Calculated properties

| crystal | symmetry | method | average distance from the Ti site to its 4 nearest neighbors [Å] |
|---|---|---|---|
| TiNb2O6 | C2/c | r²SCAN | 1.959 |
| TiAg2BaSSe3 | Cm | r²SCAN | 2.368 |
| Ti6C3N | C2 | r²SCAN | 2.120 |
| TiAlLaO5 | C2/c | r²SCAN | 1.812 |